Calculated properties

- O-deficient site (V_O) with added N close to the a-HfO2/a-In3GaZn2O8 interface, within non-crystalline In3GaZn2O8, 0.5 Å from interface no. 1: HSE (remark: one site in one model; shallow levels aren't counted; includes a wider rearrangement of the stack) stable charge state q at E_F = E_V (amorphous In3GaZn2O8) 4 e, thermodynamically stable charge state for E_F at the a-In3GaZn2O8 CBM -1 e
- vacant O site near the boundary between non-crystalline Al2O3 and non-crystalline In3GaZn2O8, within non-crystalline In3GaZn2O8, 0.4 Å from interface no. 1: TASK (remark: one site in one model; shallow levels aren't counted; a lower structure may be missing) stable charge state q at E_F = E_V (amorphous In3GaZn2O8) 2 e, thermodynamically stable charge state for E_F at the a-In3GaZn2O8 CBM 0.00 e